Task: estimate the HSE06 result for Sm2Ge2O7 (samarium pyrogermanate) (C2/m) (remark: 4f levels left out).
Answer: calculated least direct gap 5.73 eV

Q: What does r2SCAN give for MnCo2Al8 (Cmmm)?
A: The bulk modulus is 94 GPa.